First-principles data

Within r2SCAN ΔSCF on r2SCAN+rVV10 geometries, a surface Zr atom (bonded to 6 O, and to N of the adsorbate; 0.9 Å below the adsorbate-free surface's top heavy atom; one of 2 alike) beside intact adsorbed Hf(NMe2)4 on bare monoclinic ZrO2(-111) (coverage 0.75 per nm²) (remark: its lab check passed, but had no case like this; its calibration, in a metal, may not carry over; less sure for a transition metal in a compound) is found to have a Zr 3d5/2 core ionization energy (relative to the vacuum level of the surface with no adsorbate, calibrated using one experimental peak) of 186.44 eV.